Relaxed structures from a DFT study of interstitial Ga at the perfect screw dislocation in Si (Fd-3m)

They can include metastable forms and reference structures, such as a clean host or a free molecule. Learned potentials proposed many of the starting structures, and made any amorphous part.

The defect in the dipole's cell (GaSi576, charge +1), relaxed in r2SCAN:
577
Lattice="20.3435 -18.8596 1.9249 19.8426 18.8596 -1.9245 0 0 15.3992" pbc="T T T"
Si 28.889 9.829 -0.949
Si 13.287 8.957 -0.691
Si 26.652 9.096 -0.722
Si 13.281 6.603 -0.625
Si 15.505 9.769 -0.553
Si 24.41 13.016 -0.571
Si 17.764 5.876 -0.458
Si 24.432 5.937 -0.523
Si 19.973 9.042 -0.49
Si 22.193 9.85 -0.53
Si 15.505 12.127 -0.523
Si 22.188 12.208 -0.482
Si 19.981 6.686 -0.445
Si 17.722 12.933 -0.446
Si 17.793 3.522 -0.317
Si 17.7 15.288 -0.317
Si 19.911 16.106 -0.293
Si 15.739 0.363 -0.027
Si 39.06 0.388 0.006
Si 19.849 18.457 -0.047
Si 13.574 -0.451 0.05
Si 5.595 0.442 0.08
Si 24.651 -3.498 0.399
Si 13.507 -2.809 0.361
Si 28.814 0.544 0.354
Si 5.485 2.786 0.357
Si 34.526 3.476 0.384
Si 26.875 -2.687 0.543
Si 32.305 2.65 0.513
Si 11.321 -3.696 0.645
Si 7.718 3.506 0.608
Si 11.308 -6.014 0.721
Si 7.71 5.88 0.703
Si 29.144 -6.68 0.838
Si 30.003 6.701 0.87
Si 30.015 9.055 0.935
Si 9.055 -6.673 1.048
Si 9.926 6.646 1.05
Si 9.926 9.009 0.969
Si 31.362 -5.92 1.182
Si 27.755 6.024 1.183
Si 12.163 9.749 1.19
Si 31.357 -3.547 1.281
Si 27.691 3.706 1.314
Si 14.412 5.839 1.346
Si 25.541 9.863 1.25
Si 25.543 12.226 1.307
Si 6.762 -2.66 1.379
Si 12.206 2.676 1.351
Si 16.633 6.643 1.441
Si 23.319 6.715 1.414
Si 16.627 9 1.389
Si 23.316 9.073 1.379
Si 18.847 9.807 1.434
Si 14.38 12.908 1.388
Si 4.543 -3.482 1.501
Si 33.582 -2.805 1.521
Si 14.428 3.482 1.494
Si 21.102 5.907 1.488
Si 18.839 12.162 1.474
Si 21.056 12.971 1.466
Si 10.287 -0.547 1.604
Si 18.915 2.736 1.644
Si 25.528 2.792 1.553
Si 21.124 3.551 1.625
Si 21.027 15.324 1.604
Si 33.479 -0.46 1.81
Si 23.337 -0.383 1.923
Si 2.195 0.418 1.905
Si 12.408 0.354 1.885
Si 18.993 0.386 1.907
Si 25.502 0.433 1.852
Si 35.701 0.362 1.905
Si 16.786 -0.431 1.956
Si 6.675 -0.337 2.027
Si 19.158 -16.121 2.179
Si 21.369 -15.304 2.201
Si 21.28 -3.54 2.21
Si 16.835 -2.783 2.187
Si 21.347 -12.95 2.332
Si 19.09 -6.699 2.339
Si 21.308 -5.894 2.349
Si 14.622 -3.585 2.291
Si 23.49 -2.725 2.258
Si 35.654 2.706 2.261
Si 4.36 3.574 2.284
Si 16.882 -12.217 2.373
Si 23.565 -12.148 2.407
Si 16.876 -9.858 2.424
Si 23.565 -9.79 2.44
Si 19.098 -9.055 2.381
Si 14.634 -5.939 2.421
Si 14.657 -13.019 2.465
Si 25.79 -6.63 2.513
Si 10.155 -2.769 2.513
Si 12.413 -9.081 2.627
Si 25.785 -8.986 2.577
Si 12.418 -6.733 2.633
Si 28.042 -3.5 2.582
Si 31.145 3.489 2.557
Si 28.028 -5.869 2.7
Si 8.814 2.866 2.655
Si 31.15 5.856 2.701
Si 8.71 0.562 2.932
Si 28.794 0.56 2.86
Si 28.888 9.845 2.912
Si 7.934 -5.858 3.04
Si 11.06 5.844 3.043
Si 32.512 -6.762 3.104
Si 28.904 2.869 3.107
Si 7.946 -3.49 3.156
Si 30.248 -2.778 3.218
Si 11.062 3.479 3.183
Si 13.286 6.624 3.229
Si 26.654 6.73 3.17
Si 13.282 8.983 3.161
Si 26.659 9.087 3.153
Si 24.433 5.939 3.337
Si 15.505 9.776 3.297
Si 22.189 9.843 3.318
Si 15.5 12.133 3.324
Si 24.406 13.006 3.27
Si 34.713 -3.594 3.44
Si 17.757 5.868 3.39
Si 19.975 6.679 3.402
Si 19.97 9.035 3.358
Si 22.186 12.2 3.365
Si 17.717 12.939 3.405
Si 36.924 -2.786 3.547
Si 3.393 -2.715 3.483
Si 15.566 2.696 3.477
Si 17.78 3.512 3.53
Si 24.436 3.585 3.477
Si 17.694 15.295 3.535
Si 22.233 2.769 3.575
Si 19.904 16.109 3.562
Si 26.759 -0.346 3.732
Si 3.239 -0.376 3.82
Si 36.874 -0.433 3.779
Si 15.611 0.355 3.832
Si 22.291 0.418 3.836
Si 39.08 0.386 3.832
Si 19.829 18.458 3.827
Si 13.384 -0.458 3.932
Si 20.103 -0.403 3.862
Si 5.405 0.437 3.899
Si 32.499 0.36 3.852
Si 22.493 -16.093 4.099
Si 18.03 -15.342 4.136
Si 17.953 -3.569 4.127
Si 20.164 -2.754 4.106
Si 30.39 -0.56 4.14
Si 24.635 -3.492 4.244
Si 13.493 -2.801 4.21
Si 5.472 2.795 4.208
Si 34.517 3.491 4.247
Si 18.006 -12.986 4.276
Si 24.686 -12.932 4.334
Si 20.227 -12.179 4.266
Si 20.22 -9.822 4.308
Si 22.443 -9.019 4.35
Si 15.756 -6.724 4.333
Si 22.437 -6.66 4.299
Si 17.974 -5.923 4.257
Si 13.538 -12.237 4.436
Si 15.757 -9.081 4.365
Si 24.66 -5.854 4.394
Si 26.854 -2.674 4.361
Si 32.295 2.684 4.387
Si 26.909 -12.154 4.505
Si 13.538 -9.883 4.503
Si 26.91 -9.799 4.517
Si 11.26 -3.521 4.46
Si 7.657 3.682 4.494
Si 11.266 -5.894 4.558
Si 7.669 6 4.568
Si 29.148 -6.694 4.688
Si 30.018 6.66 4.695
Si 29.14 -9.052 4.763
Si 9.93 9.015 4.819
Si 30.019 9.024 4.77
Si 9.048 -6.654 4.909
Si 9.922 6.659 4.894
Si 31.401 -6.034 5.011
Si 27.802 5.898 5.043
Si 31.416 -3.715 5.078
Si 27.802 3.525 5.144
Si 12.163 9.756 5.061
Si 25.527 9.88 5.097
Si 6.771 -2.692 5.201
Si 12.216 2.647 5.229
Si 14.411 5.827 5.195
Si 16.627 8.998 5.237
Si 23.31 9.073 5.23
Si 25.529 12.234 5.16
Si 14.384 12.904 5.246
Si 4.549 -3.498 5.34
Si 14.436 3.466 5.349
Si 21.095 5.91 5.338
Si 16.632 6.639 5.292
Si 23.311 6.717 5.265
Si 18.848 9.806 5.282
Si 18.842 12.163 5.32
Si 21.061 12.974 5.313
Si 33.597 -2.817 5.369
Si 25.575 2.788 5.393
Si 21.038 15.331 5.449
Si 8.691 0.531 5.452
Si 18.904 2.736 5.491
Si 21.112 3.555 5.474
Si 33.668 -0.457 5.68
Si 6.571 -0.369 5.733
Si 18.972 0.385 5.735
Si 25.677 0.444 5.669
Si 16.782 -0.435 5.761
Si 23.456 -0.376 5.767
Si 2.193 0.416 5.804
Si 35.83 0.361 5.763
Si 12.305 0.323 5.879
Si 19.163 -16.124 6.022
Si 21.375 -15.314 6.045
Si 16.827 -2.785 6.028
Si 14.616 -3.593 6.136
Si 21.287 -3.532 6.064
Si 23.503 -2.719 6.114
Si 35.674 2.702 6.101
Si 4.357 3.572 6.139
Si 21.351 -12.958 6.179
Si 16.882 -12.21 6.225
Si 19.099 -9.05 6.233
Si 19.092 -6.694 6.192
Si 21.312 -5.888 6.201
Si 14.66 -13.012 6.324
Si 23.571 -12.157 6.257
Si 16.877 -9.853 6.276
Si 23.564 -9.801 6.288
Si 14.632 -5.946 6.262
Si 12.407 -9.085 6.447
Si 25.791 -9.022 6.42
Si 12.409 -6.727 6.434
Si 25.784 -6.66 6.355
Si 28.007 -3.514 6.399
Si 8.822 2.753 6.361
Si 31.126 3.488 6.436
Si 28.01 -5.88 6.541
Si 10.165 -2.88 6.507
Si 30.374 -0.599 6.647
Si 31.136 5.857 6.559
Si 28.89 9.822 6.749
Si 10.269 -0.575 6.782
Si 7.916 -5.853 6.9
Si 30.256 -2.905 6.917
Si 11.043 5.84 6.886
Si 32.513 -6.755 6.987
Si 7.915 -3.489 7.037
Si 11.03 3.474 7.006
Si 26.65 6.732 6.968
Si 13.286 8.956 7.008
Si 26.655 9.082 6.974
Si 28.92 2.763 7.083
Si 13.281 6.602 7.075
Si 15.504 9.768 7.147
Si 24.408 13.018 7.128
Si 17.763 5.876 7.243
Si 24.436 5.933 7.176
Si 19.972 9.042 7.21
Si 22.192 9.85 7.169
Si 15.505 12.126 7.176
Si 22.187 12.208 7.218
Si 34.713 -3.601 7.291
Si 3.412 -2.716 7.325
Si 15.583 2.704 7.337
Si 24.446 3.578 7.308
Si 19.98 6.686 7.256
Si 17.721 12.932 7.254
Si 36.921 -2.788 7.407
Si 22.237 2.768 7.411
Si 17.792 3.522 7.387
Si 17.7 15.286 7.383
Si 19.91 16.106 7.408
Si 32.396 0.322 7.551
Si 22.29 0.415 7.644
Si 3.369 -0.373 7.678
Si 20.084 -0.403 7.691
Si 26.656 -0.382 7.713
Si 36.872 -0.439 7.676
Si 15.739 0.363 7.675
Si 39.06 0.386 7.707
Si 19.849 18.457 7.653
Si 13.573 -0.452 7.751
Si 5.594 0.443 7.78
Si 28.779 0.525 7.929
Si 22.488 -16.091 7.959
Si 18.041 -15.337 7.98
Si 17.944 -3.564 7.974
Si 20.156 -2.754 7.952
Si 18.012 -12.984 8.123
Si 20.23 -12.179 8.112
Si 22.435 -6.666 8.148
Si 17.967 -5.92 8.107
Si 24.639 -3.512 8.094
Si 13.506 -2.81 8.061
Si 5.484 2.786 8.057
Si 34.529 3.474 8.084
Si 24.687 -12.933 8.193
Si 20.221 -9.824 8.155
Si 15.752 -9.079 8.216
Si 22.442 -9.023 8.197
Si 15.747 -6.722 8.184
Si 24.658 -5.871 8.239
Si 26.861 -2.709 8.23
Si 32.313 2.646 8.206
Si 13.525 -12.226 8.289
Si 11.32 -3.698 8.345
Si 7.717 3.505 8.307
Si 26.903 -12.136 8.404
Si 13.524 -9.861 8.35
Si 26.906 -9.787 8.394
Si 11.307 -6.017 8.42
Si 7.709 5.879 8.402
Si 29.143 -6.688 8.532
Si 29.143 -9.049 8.614
Si 30.016 6.679 8.551
Si 30.022 9.038 8.625
Si 9.055 -6.679 8.747
Si 9.925 6.645 8.749
Si 9.925 9.007 8.669
Si 31.37 -5.95 8.864
Si 31.379 -3.589 8.927
Si 27.733 3.691 8.938
Si 27.766 6.013 8.882
Si 12.163 9.746 8.89
Si 25.541 9.865 8.94
Si 14.411 5.841 9.047
Si 25.543 12.227 9.002
Si 6.762 -2.659 9.08
Si 12.205 2.676 9.051
Si 16.632 6.644 9.142
Si 23.321 6.715 9.111
Si 16.626 9 9.09
Si 23.317 9.072 9.077
Si 18.845 9.807 9.134
Si 14.38 12.905 9.089
Si 4.542 -3.48 9.201
Si 33.587 -2.817 9.217
Si 25.558 2.795 9.239
Si 14.426 3.484 9.195
Si 21.104 5.907 9.187
Si 18.838 12.162 9.175
Si 21.055 12.971 9.166
Si 10.287 -0.547 9.303
Si 18.92 2.736 9.344
Si 21.131 3.55 9.325
Si 21.027 15.324 9.304
Si 33.477 -0.47 9.488
Si 25.505 0.438 9.55
Si 23.34 -0.383 9.625
Si 2.195 0.418 9.606
Si 12.407 0.354 9.584
Si 18.994 0.386 9.611
Si 35.701 0.354 9.605
Si 16.787 -0.431 9.658
Si 6.675 -0.336 9.727
Si 19.159 -16.122 9.874
Si 21.369 -15.306 9.898
Si 21.28 -3.541 9.91
Si 16.835 -2.783 9.888
Si 21.345 -12.952 10.031
Si 19.089 -6.7 10.038
Si 21.308 -5.895 10.049
Si 14.622 -3.586 9.991
Si 23.491 -2.726 9.956
Si 35.666 2.7 9.951
Si 4.36 3.574 9.983
Si 16.881 -12.218 10.072
Si 23.563 -12.152 10.107
Si 16.875 -9.859 10.123
Si 23.561 -9.796 10.139
Si 19.097 -9.056 10.08
Si 14.634 -5.941 10.12
Si 14.657 -13.022 10.163
Si 25.782 -6.643 10.211
Si 10.155 -2.769 10.212
Si 12.414 -9.085 10.324
Si 25.781 -8.996 10.276
Si 12.418 -6.737 10.332
Si 28.018 -3.528 10.268
Si 31.159 3.492 10.252
Si 28.02 -5.892 10.397
Si 8.813 2.867 10.355
Si 31.149 5.859 10.404
Si 28.806 0.502 10.46
Si 8.71 0.562 10.632
Si 28.892 9.844 10.602
Si 7.934 -5.858 10.737
Si 11.059 5.845 10.743
Si 32.513 -6.765 10.802
Si 28.901 2.856 10.784
Si 26.659 9.098 10.844
Si 7.946 -3.491 10.855
Si 30.253 -2.904 10.859
Si 11.062 3.479 10.884
Si 13.285 6.628 10.931
Si 26.651 6.746 10.852
Si 13.28 8.989 10.866
Si 24.438 5.943 11.034
Si 15.504 9.777 10.998
Si 22.19 9.843 11.016
Si 15.499 12.133 11.027
Si 24.407 13.005 10.967
Si 34.712 -3.599 11.139
Si 17.758 5.869 11.09
Si 19.976 6.68 11.101
Si 19.97 9.036 11.057
Si 22.186 12.2 11.064
Si 17.716 12.94 11.106
Si 36.923 -2.789 11.247
Si 3.393 -2.715 11.183
Si 15.567 2.697 11.176
Si 17.782 3.513 11.229
Si 24.461 3.588 11.167
Si 17.692 15.296 11.237
Si 22.252 2.771 11.272
Si 19.903 16.109 11.262
Si 26.777 -0.355 11.417
Si 3.24 -0.375 11.521
Si 36.874 -0.436 11.479
Si 15.61 0.356 11.532
Si 22.303 0.42 11.54
Si 32.512 0.356 11.543
Si 39.08 0.385 11.532
Si 19.83 18.459 11.528
Si 13.384 -0.458 11.632
Si 20.111 -0.4 11.564
Si 5.405 0.438 11.599
Si 30.435 -0.712 11.726
Si 22.493 -16.093 11.799
Si 18.037 -15.344 11.833
Si 17.956 -3.567 11.827
Si 20.168 -2.752 11.806
Si 24.637 -3.493 11.942
Si 13.493 -2.801 11.909
Si 5.471 2.795 11.909
Si 34.554 3.503 11.939
Si 18.006 -12.986 11.975
Si 24.685 -12.933 12.034
Si 20.227 -12.179 11.966
Si 20.22 -9.822 12.008
Si 22.443 -9.019 12.049
Si 15.757 -6.723 12.033
Si 22.438 -6.66 11.998
Si 17.976 -5.922 11.957
Si 13.539 -12.237 12.135
Si 15.759 -9.08 12.064
Si 24.661 -5.856 12.093
Si 26.861 -2.682 12.058
Si 32.324 2.72 12.088
Si 26.909 -12.156 12.206
Si 13.539 -9.883 12.202
Si 26.908 -9.802 12.218
Si 11.26 -3.52 12.159
Si 7.657 3.683 12.194
Si 11.268 -5.893 12.255
Si 7.669 6.001 12.269
Si 29.145 -6.698 12.39
Si 30.019 6.682 12.394
Si 29.139 -9.056 12.464
Si 9.93 9.018 12.522
Si 30.021 9.04 12.467
Si 9.051 -6.655 12.604
Si 9.922 6.66 12.595
Si 31.402 -6.047 12.715
Si 27.792 5.956 12.738
Si 31.415 -3.729 12.785
Si 12.16 9.765 12.768
Si 25.528 9.884 12.793
Si 6.772 -2.692 12.899
Ga 29.852 1.502 12.877
Si 12.216 2.647 12.928
Si 27.783 3.599 12.851
Si 14.411 5.828 12.894
Si 16.628 8.998 12.937
Si 23.311 9.075 12.928
Si 25.53 12.236 12.857
Si 14.383 12.909 12.948
Si 4.55 -3.498 13.038
Si 14.436 3.467 13.048
Si 21.096 5.911 13.036
Si 16.632 6.639 12.991
Si 23.312 6.718 12.962
Si 18.849 9.806 12.982
Si 18.843 12.163 13.02
Si 21.062 12.974 13.013
Si 33.594 -2.819 13.068
Si 25.58 2.799 13.1
Si 21.038 15.33 13.149
Si 8.691 0.532 13.152
Si 18.909 2.738 13.187
Si 21.119 3.556 13.168
Si 33.664 -0.459 13.381
Si 6.571 -0.369 13.432
Si 18.974 0.386 13.434
Si 25.716 0.453 13.371
Si 16.784 -0.433 13.459
Si 23.483 -0.367 13.466
Si 2.194 0.416 13.504
Si 35.829 0.362 13.462
Si 12.304 0.324 13.578
Si 19.165 -16.125 13.722
Si 21.376 -15.314 13.746
Si 16.829 -2.782 13.727
Si 14.618 -3.589 13.835
Si 21.297 -3.526 13.764
Si 23.515 -2.711 13.815
Si 35.68 2.703 13.804
Si 4.357 3.574 13.839
Si 21.352 -12.958 13.879
Si 16.888 -12.204 13.925
Si 19.103 -9.046 13.933
Si 19.097 -6.689 13.892
Si 21.318 -5.883 13.901
Si 14.665 -13 14.025
Si 23.571 -12.156 13.957
Si 16.881 -9.847 13.976
Si 23.563 -9.801 13.988
Si 14.635 -5.942 13.961
Si 12.411 -9.076 14.145
Si 25.79 -9.023 14.121
Si 12.411 -6.721 14.133
Si 25.782 -6.662 14.057
Si 27.989 -3.521 14.104
Si 8.822 2.753 14.061
Si 28.007 -5.885 14.243
Si 10.165 -2.879 14.205
Si 31.16 3.58 14.161
Si 31.139 5.931 14.278
Si 30.374 -0.64 14.418
Si 10.269 -0.575 14.482
Si 7.917 -5.854 14.597
Si 30.237 -2.945 14.63
Si 11.043 5.841 14.586
Si 32.507 -6.741 14.704
Si 7.916 -3.49 14.734
Si 11.031 3.474 14.705
Si 26.641 6.751 14.675
Si 28.904 2.831 14.833
Si 34.708 -3.596 14.996
Si 3.412 -2.717 15.024
Si 15.584 2.704 15.034
Si 24.439 3.582 15.012
Si 36.917 -2.784 15.108
Si 22.232 2.77 15.111
Si 32.404 0.325 15.254
Si 22.297 0.417 15.338
Si 3.37 -0.374 15.378
Si 20.089 -0.401 15.387
Si 26.691 -0.355 15.421
Si 36.871 -0.434 15.377
Si 22.487 -16.09 15.66
Si 18.045 -15.336 15.682
Si 17.948 -3.56 15.673
Si 20.16 -2.75 15.651
Si 18.014 -12.982 15.823
Si 20.232 -12.177 15.812
Si 22.441 -6.66 15.849
Si 17.971 -5.915 15.806
Si 24.688 -12.931 15.894
Si 20.224 -9.821 15.856
Si 15.759 -9.069 15.916
Si 22.446 -9.017 15.898
Si 15.751 -6.714 15.884
Si 24.665 -5.86 15.941
Si 13.54 -12.203 15.99
Si 26.904 -12.133 16.104
Si 13.531 -9.843 16.051
Si 26.907 -9.783 16.096
Si 29.144 -9.043 16.316
